We ran SevenNet-0 (machine-learned potential) on orthorhombic barium bismuth tantalum oxide Ba$_2$BiTaO$_6$ (space group Pmm2) and found that its formation energy is -2.50 eV per atom.